First-principles data

| Compound | Space group | Method | Electron mass (at 10° from a) [m_e] | Electron mass (at 17° from the normal to the ac plane) [m_e] | Electron mass (at 4° from the normal to the ab plane) [m_e] |
|---|---|---|---|---|---|
| triclinic (C₆H₁₀N₂)Cl₂ | No. 2 | r2SCAN+rVV10 | 1.5 | 3.8 | 16 |